Calculated properties

Sn3Ge2Si7 (P3m1), Ga substituting for Sn (Ga_Sn) (site 3 of 3), site fraction 1/9 by SCAN+rVV10 (remark: doubtful: it includes the strain energy of another functional's geometry) => substitution energy E_sub -0.19 eV
CaMg5Ag2 (Immm), (100) surface, 5.4 Å film by DFT (PBEsol) => surface energy per unit area 0.79 J m⁻²
PtCoMnTi (F-43m), Hf substituting for Ti (Hf_Ti), site fraction 1/8 by DFT (PBEsol) => density of states within about 0.4 eV of the Fermi energy 0.877 states/eV per atom, spin polarization ratio near the Fermi energy -13.26 %, total magnetization of the cell 42.47 Bohr magnetons, maximum local spin moment 3.536 Bohr magnetons
BiNa3O4 (P2/c) by DFT (PBEsol) => ΔEf -1.45 eV per atom; vs experiment: formation enthalpy = -288 kcal/mol (298 K)
(100) ZnBeS2 surface (Pna2_1), 15.5 Å thick by DFT (PBEsol) => surface energy per unit area 0.56 J m⁻²
(101) Mo4BSi surface (P4/mcc), 9.2 Å thick by PET-OMat-S (machine-learned potential) => surface energy per unit area 2.55 J m⁻²
(010) NiPtGe2 surface (P2_1/m), 3.6 Å thick by DFT (r2SCAN) => mean nearest-neighbour distance 2.418 Å, separation of the film's two opposite outermost atomic planes 2.699 Å, separation of the closest pair of atoms 2.390 Å
Hf3Cu2In2Se8 (P-1) by DFT (PBEsol) => unit-cell parameter a 3.739 Å, b 7.353 Å, cell length c 13.13 Å